Simulation summary

Within binary-encounter-Bethe (BEB) theory on G0W0 levels//ωB97X-D3(BJ), gaseous SiH(NHtBu)2 (name: bis(tert-butylamido)hydridosilicon) (remark: not checked against measurements) is found to have a k_ion (Maxwellian electrons, kBT = 2 eV) of 1.2e-15 m³/s, a k_ion (Maxwellian electrons, kBT = 3 eV) of 7.8e-15 m³/s, a k_ion (Maxwellian electrons, kBT = 5 eV) of 4.6e-14 m³/s and a k_ion (Maxwellian electrons, kBT = 10 eV) of 2.3e-13 m³/s.
Within rev-vdW-DF2 on r2SCAN+rVV10 geometries, the reaction Si-O + NH3 → Si-NH2 + H-O of one molecule with one Si-O bond in amorphous-phase ZrSiO4 (at one 1.64 Å bond chosen for a low-energy saddle point, where the Si under attack has 4 O neighbours and the leaving O has 1 Si and 2 Zr, its other bonds lying at 100° and 137° to this one) (remark: barely checked against measurements; a learned potential made the glass; other bonds change too; probably about 0.2 eV too low, to judge by coupled cluster on molecules; the search is unsure in glasses with a metal; includes the molecule's move from another atom, where it may react more easily) is found to have an ETS − E(lowest state of the molecule beside the bond) of 1.05 eV.
A C atom (in C6H19HfN3; bonded to 3 H and N; C-N 1.47 Å; one of 2 alike) of reacted Hf(NMe2)4 (split into C6H19HfN3 (with H from the slab, on Hf and O) and C2H7N (with H from the slab, with no bond to the surface)) on hydroxylated (-111) surface of monoclinic HfO2 (2.3 terminal OH/nm², 2.3 bridging OH/nm², 2.3 H2O/nm²) (at a coverage of 0.76/nm²) was studied in HSE06 ΔSCF on r2SCAN+rVV10 geometries (remark: not checked against measurements; other products may be lower), where its core-level C 1s binding-energy shift relative to C bonded to 3 H and N in gaseous Hf(NMe2)4, a mean over 8 such atoms equals 0.39 eV.
A Be–N defect pair (Be_Ga–N_As) in zincblende GaAs (No. 216) (charge -1, C3v symmetry, atom: the defect's N, with 1 Be and 3 Ga as neighbours) was studied in r²SCAN, where its highest local vibrational mode (LVM) frequency with only this atom allowed to move equals 464 cm^-1, its middle principal Einstein frequency of the atom with the rest of the lattice held fixed equals 440 cm^-1 and its single-atom vibrational frequency in the softest direction with all other atoms frozen equals 440 cm^-1.
Within r2SCAN ΔSCF, an O atom (of a hydroxyl; neighbours Zn at 1.99 Å (which has 4 O), In at 2.22 Å (4 O), Zn at 2.42 Å (5 O); H at 0.978 Å; 0.98 Å from the defect) at interstitial H (charge -1; as a hydroxyl; nearest metals Zn at 2.5 Å, In at 2.5 Å, Zn at 2.6 Å, In at 2.7 Å and Zn at 2.7 Å) in a-InZnO (In:Zn = 1:3) (remark: a learned potential made the glass; it may ionize in a larger cell; metals trap two of the electrons, and in HSE06 such forms are almost never as stable as charge +1; without the cell's charged background, about 0.2 eV higher per unit of positive charge) is found to have an O 1s binding energy relative to the average for oxygen in the defect-free film of 0.34 eV.
Within r²SCAN, an O atom (bonded to 3 In and 1 Zn; 2.36 Å from the defect) at an O vacancy with two H 4.3 Å away (charge 0; as two H on metals; the missing O was bonded to 4 In; the metals nearest to the vacant site are In at 2.2 Å, In at 2.7 Å, In at 2.7 Å, In at 2.9 Å and Zn at 3.0 Å) in amorphous In-Zn oxide (In:Zn = 1:2) (remark: not checked against measurements; a learned potential made the glass; includes a lasting rearrangement of the glass; with the core hole its sign may differ) is found to have an initial-state O 1s core-level shift (CLS) from the mean O binding energy in the defect-free film of 0.24 eV and an initial-state contribution to the O 1s binding energy shift, referenced to the same atom with no defect present of 0.44 eV.
S on C's site next to interstitial N in 4H-SiC (P63mc) (4H polytype, charge -1, on the C site with 4 Si at 1.88 to 1.90 Å, atom: Si with 1 N at 1.76 Å, 3 C at 1.89 to 1.96 Å and 1 S at 2.27 Å, 1.8 Å from the defect) was studied in r²SCAN, where its QTAIM atomic charge of Si in the ground state equals 2.78 e and its defect-induced change in the Bader charge on silicon equals 0.04 e.
An H atom (of a hydroxyl; nearest O at 0.963 and 2.44 Å; its O has Ga at 1.91 Å (which has 3 O), Ga at 2.00 Å (5 O)) at interstitial H (charge -1; as a hydroxyl; nearest metals Ga at 2.5 Å, Ga at 2.6 Å, Ga at 3.1 Å, Ga at 3.1 Å and Ga at 3.2 Å) in amorphous Ga2O3 was studied in HSE06 on r2SCAN geometries (remark: such values missed their lab check, which had only other elements; a learned potential made the glass; metals trap two of the electrons; includes a lasting rearrangement of the glass), where its nuclear quadrupole coupling constant C_Q of ²H equals 0.308 MHz and its η (EFG) equals 0.03.
Within LC-ωPBE-D3(BJ)/SMD//B3LYP-D4, the aqueous cleavage of the Si-O bond of SiH(SiH3)2-OH (a cluster model of silicon) by OH⁻ (extra explicit waters: 3, etchant: 1 M, mechanism: associative) (remark: this method missed its lab check) is found to have a largest free energy barrier at 25 °C measured from the reactants or any preceding minimum of 51.1 kJ/mol and a base-10 logarithm of the per-bond Eyring rate in s⁻¹ at 25 °C and an etchant concentration of 1 mol L⁻¹ of 3.8.
Within r2SCAN+rVV10, monoclinic (P21/c) HfO2 with La on 3.12% of the cation sites and V on 3.12% of the cation sites (stress-free, one quasi-random Hf30LaVO64 cell) (remark: not checked against measurements) is found to have a mean optical dielectric constant of 4.76.
Within LDA, P21/c ZrO2 co-doped with 3.12% La and 3.12% Sc on the cation sublattice, charge-compensated by vacancies on 1.56% of O sites (zero stress, one Zr30LaScO63 special quasirandom structure (SQS)) is found to have a one third of the trace of the static dielectric tensor at fixed strain of 19.8, a lowest principal low-frequency permittivity at constant strain, electronic plus ionic of 16.5, an intermediate principal clamped static permittivity ε^S of 20.7 and a largest principal static dielectric constant at fixed strain of 22.1.
Within r²SCAN, a Ge–O defect pair (Ge_La–O_i) in hexagonal La2O3 (charge -1, C1 but nearly Cs symmetry, local vibrational mode: the 3rd highest of 5, mostly of atoms other than the defect's O) (remark: the structure may be metastable in r2SCAN; the structure changed as it relaxed) is found to have a squared amplitude of the normalized mass-weighted eigenvector on one O atom at a distance of 2.82 Å from the defect O of 0.48, a squared amplitude of the normalized mass-weighted eigenvector on one O atom at a distance of 2.81 Å from the defect O of 0.27, a kinetic energy distribution (KED) fraction for one germanium atom 1.74 Å from the defect's oxygen of 0.15 and a squared amplitude of the normalized mass-weighted eigenvector on one O atom at a distance of 2.88 Å from the defect O of 0.02.
Within DD-r2SCAN, an Al–Zr defect pair (Al_Sc–Zr_Sc) in bixbyite Sc2O3 (lowest-energy configuration for each charge state) (remark: not checked against measurements) is found to have an Ω_rel at q = 0 of -5.3 Å3.
A C–Ca defect pair (C_Al–Ca_Al) in α-Al2O3 (No. 167) (charge -1, spin 1/2, about C1 symmetry, nucleus: O with 1 C at 1.43 Å and 3 Al at 1.91 to 2.11 Å, 1.43 Å from the atom with the most spin) was studied in HSE06, where its l = 1 component of the spin population in the atom's PAW sphere equals 0.032 electrons.
the decomposition of surface-bound CH3CH(CH3)OH to surface-bound CH3CH(CH3)O and H on Mo(110) with 5.3 coadsorbed Br atoms per nm² (supercell area of 1.12 nm²) was studied in RPBE//rev-vdW-DF2 (remark: any barrier to entering the layer is left out), where its transition-state level on the energy profile, with the gas-phase reactant as zero equals 0.81 eV.
The band of the scissor of NH2 bonded to Si (one mode per cell) at the reacting site after the step N-H* + SiMe3(NMe2) → N-SiMe3* + HNMe2 on NH2/NH-terminated β-Si3N4(10-10) (4.5 NH2 nm⁻², 4.5 NH nm⁻²) (1.3 nm² surface cell) was studied in rev-vdW-DF2 (remark: such values missed their lab check in r2SCAN+rVV10; the product may have lower forms), where its harmonic wavenumber equals 1556 cm^-1.
A Mn–Si defect pair (Mn_Ga–Si_Ga) in wurtzite GaN (charge 0, Cs symmetry, local vibrational mode: the highest of 8, mainly a stretch of N-Si) was studied in RPBE at r2SCAN's lattice, where its harmonic wavenumber equals 822 cm^-1.
IrAl3 (P63/mmc) (Na3As-type structure, in shear on (0001) along [-12-10], other stresses relaxed) was studied in r²SCAN, where its stiffness of the softest long-wavelength acoustic mode at a shear strain of 17.5% equals 20.0 GPa.
HCl/InP(110) (8.2 molecules nm⁻² adsorbed on the clean surface) (1.47 nm² supercell) was studied in r2SCAN+rVV10 (remark: a rebuilt layer, which a real surface needn't reach), where its Bader charge before modification (mean), lifted surface In bonded to 3 added Cl equals 0.87 e, its mean net Bader charge after modification, lifted surface In atoms bonded to 3 added Cl atoms equals 1.38 e, its In–P bond length before modification, averaged over the intact back bonds of raised surface In bonded to 3 added Cl equals 2.509 Å and its average post-modification In–P bond distance over the unbroken backbonds of lifted surface In coordinated to 3 added Cl equals 2.466 Å.
An ordered monolayer of the carboxylic acid C7H6O2 (R-COOH → RCOO* + ½ H2, R = phenyl) on bare Ir(111) substrate (3.93 × 10¹⁴ molecules/cm², 2 per cell) was studied in rev-vdW-DF2 (remark: this kind of calculation missed its lab check; such changes were mostly too negative), where its work function shift ΔΦ on coating equals -2.14 eV.
The reaction Y* + 3 F* + 2 pyridine(g) → Y vacancy + YF3(py)2(g) (py = pyridine) at a top Y atom (originally bonded to 3 O and 3 F) on F-covered bixbyite Y2O3(111) with 3.1 F atoms per nm² (1.94 nm² supercell) was studied in rev-vdW-DF2//r2SCAN+rVV10 (remark: not checked against measurements), where its overall reaction energy per removed atom equals 5.43 eV.
Within r2SCAN+rVV10, the reaction Br(surface) + HF(g) → F(surface) + HBr(g) on Si(100)-(2×1), with one Br on each dimer atom, after replacing 0.8 Br per nm² by F (1.18 nm² cell) (remark: this method missed its lab check on metals) is found to have an average ΔE of reaction over the coverage range from zero to the present coverage of -0.17 eV.
a C vacancy near the interface of SiO2 on the (1-100) face of 4H-SiC (4-fold Si-coordinated site in 4H-SiC, 2.1 Å away from interface 2) was studied in HISS (remark: one site in one model; the same calculation in HSE06 missed its lab check), where its Fermi level above the 4H-SiC VBM at which charge states 0 and -1 have equal formation energy equals 2.99 eV and its Fermi level above the 4H-SiC VBM at which charge states -1 and -2 have equal formation energy equals 3.29 eV.
A free-standing 1.25 nm diameter [0001] nanowire of Pd2Al3 (P-3m1) (40 atoms per repeat, as Al24Pd16, 300 K, current along the wire) was studied in RPBE on rescaled r2SCAN geometries (remark: not checked against measurements), where its ballistic conductance G with a rigid -0.2 eV shift of the Fermi level equals 8.05 G₀, its ballistic conductance G with a rigid -0.1 eV shift of the Fermi level equals 8.32 G₀, its ballistic conductance G with a rigid +0.1 eV shift of the Fermi level equals 8.05 G₀ and its ballistic conductance G with a rigid +0.2 eV shift of the Fermi level equals 9.59 G₀.
Within B3LYP-D4/C-PCM, Si–O bond cleavage in Si(OH)3-OSi(OH)3 (a cluster model of SiO2) by H3PO4 together with H3O⁺ in aqueous solution (associative mechanism, 3 additional explicit waters, preformed etchant complex at 1 mol/L) (remark: this method missed its lab check) is found to have a free-energy increase ΔG at 25 °C between the two states identified by ωB97M-V as setting the barrier of 52.0 kJ/mol.
Ca on Ga's site in luzonite Ga3AlAs4 (P-43m) (an ordered alloy) was studied in r²SCAN, where its number of unpaired electrons in the 0 charge state equals 1, its number of unpaired electrons in the -1 charge state equals 0.0 and its local magnetic moment on the Ca atom in charge state 0, within its PAW sphere equals 0.03 μB.
Within PBEsol ΔSCF on r2SCAN+rVV10 geometries, a Br atom (no bond to the surface; accepting 3 H bonds from O) of reacted HBr (split into Br (with no bond to the surface) and H (on O)) on AlN(0001) with its top Al layer fully capped by OH and H2O in a 3:1 ratio (at a coverage of 1.00/nm²) (remark: not checked against measurements; the slab has an unscreened polarization field; the surface is metastable, as it has a lower form; other products may be lower) is found to have a Br 3d5/2 core-level shift (CLS) from the line of Br bound to H in gas-phase HBr of -4.53 eV.
a single Fe adatom on Ti(0001) was studied in transition-state theory on RPBE with PBEsol's prefactor (remark: the same calculation in r2SCAN+rVV10 missed its lab check on barriers; functionals disagree on its spin), where its hopping rate per path in the easiest direction at 25 °C equals 2e+09 s⁻¹, its hopping rate per path in the easiest direction at 100 °C equals 8.3e+09 s⁻¹, its hopping rate per path in the easiest direction at 250 °C equals 4.3e+10 s⁻¹ and its hopping rate per path in the easiest direction at 400 °C equals 1.1e+11 s⁻¹.
the reaction Al(C2H5)3* → Al(C2H5)2* + C2H5* on Al/Ni-terminated NiAl(110) precovered with 3.0 Me-amd per nm² (1.64 nm² cell, Me-amd: N,N'-dimethylacetamidinate) was studied in optB88-vdW//rev-vdW-DF2 (remark: the same calculation in rev-vdW-DF2 missed its lab check on clean surfaces' barriers; the barrier may be too high, as the path starts above the reactants' lowest state; it binds differently on the clean surface; the clean surface's cell may differ in width), where its ΔEa,app (covered − clean), with gas-phase reference states equals 2.10 eV.
isolated Mo(ads) at step B (triangular microfacet) of Co(0001) was studied in transition-state theory on RPBE (remark: the same calculation in r2SCAN+rVV10 missed its lab check on barriers; the search for paths was incomplete; a saddle lies slightly off the traced path), where its k_edge per path for hopping along the step foot (T = 25 °C) equals 1.4e+07 s⁻¹, its k_edge per path for hopping along the step foot (T = 100 °C) equals 1.5e+08 s⁻¹, its k_edge per path for hopping along the step foot (T = 250 °C) equals 2.1e+09 s⁻¹ and its k_edge per path for hopping along the step foot (T = 400 °C) equals 9.4e+09 s⁻¹.
Within HSE06, Mo on Ti's site in tetragonal SrTiO3 (I4/mcm) (charge 0, spin 1, about C4h symmetry, nucleus: Ti with 6 O at 1.93 to 2.00 Å, 3.93 Å from the atom with the most spin, mean of 4 alike) (remark: some of the distortion may be the host's own) is found to have a Voronoi atomic spin population ρ of 0.030 electrons and an integrated d spin density inside the atomic PAW sphere of 0.030 electrons.
Within PBEsol on r2SCAN geometries, vacancy-assisted La migration in Nb4N3 (No. 139) (on the Nb sublattice, in a pair with one Nb vacancy) (remark: not checked against measurements) is found to have a solute–vacancy binding energy (positive = attractive) of 0.23 eV.